{"formula": "Cl4 H1 Mn1", "sg": "#15", "xc": "r2SCAN+U+rVV10", "hole density of states mass [m_e]": 8.1, "effective density of valence states at 300 K [per cm³]": 5.8e+20, "distance to the next valence band of its spin [eV]": 0.05}